Computed values

Calculations on Si3CGe2(11-20) surface (P3m1, trigonal) (film thickness 5.5 Å) with AM05 yield an electronic density of states near the Fermi level (within about 0.2 eV) of 0.406 states/eV per atom. With PBE+D3, we obtain for the (001) surface of Al4GeO8 (C2/m) (22.8 Å film) an E_vac − E_VBM of 6.58 eV. Calculations on a (110)-cut slab of InAs (approximately 9 Å thick, with N on the outermost As sites) with HSE03 (remark: doubtful: the k-mesh, or the interpolation on it, may be too coarse) yield an electron affinity χ of 5.01 eV. Experimentally, CdTe (F-43m) has an electron affinity of 4.28 eV (p-type). Calculations on cinnabar-type CdTe(10-10) surface (film thickness 17.0 Å) with HSE06@PBE yield an electron affinity χ of 3.89 eV.